Calculated properties

At the r²SCAN+U+rVV10 level, rhombohedral MgMn₃I₈ in R3̄m, No. 166 shows an atomic volume of 34 A^3/atom.
At the r²SCAN level, monoclinic Ti₅Nb₅Mo₂ in C2/m, No. 12 shows an atomic volume of 17 A^3/atom.
According to r²SCAN, hexagonal Mg₂Ir₃Zn in P6₃/mmc, No. 194 has an atomic volume of 16 A^3/atom.
According to r²SCAN, monoclinic Na₂Cr₂SiSe₆ in C2/m, No. 12 has an atomic volume of 22 A^3/atom.
At the r²SCAN+rVV10 level, Cs3Sc2NpS6 in C2/m shows an atomic volume of 27 A^3/atom.
According to r²SCAN, rhombohedral CaLa₂Ni₉ in R3̄m, No. 166 has an atomic volume of 15 A^3/atom.
According to r²SCAN, rhombohedral CsSr₂IO₆ in R3, No. 146 has an atomic volume of 18 A^3/atom.
At the r²SCAN level, hexagonal CaHf₃N₄ in P6₃/mmc, No. 194 shows an atomic volume of 12 A^3/atom.
According to r²SCAN+rVV10, monoclinic Ba₃In₂Se₆ in C2/c, No. 15 has an atomic volume of 32 A^3/atom.
At the r²SCAN level, tetragonal Y₁₂In₃Al in P4/mmm, No. 123 shows an atomic volume of 29 A^3/atom.
At the r²SCAN level, tetragonal MgZr₂Au₂ in P4/mbm, No. 127 shows an atomic volume of 21 A^3/atom.
At the r²SCAN+rVV10 level, hexagonal VWSe₄ in P6̄m2, No. 187 shows an atomic volume of 21 A^3/atom.
According to r²SCAN+rVV10, triclinic CoPaTe₂ in P1, No. 1 has an atomic volume of 26 A^3/atom.
According to r²SCAN, orthorhombic Cu₅Au₇Sn in Imm2, No. 44 has an atomic volume of 16 A^3/atom.
According to r²SCAN, EuNiOSe in P4/nmm has an atomic volume of 17 A^3/atom.
According to r²SCAN+rVV10, C14H10FN3O in P-1 has an atomic volume of 10 A^3/atom.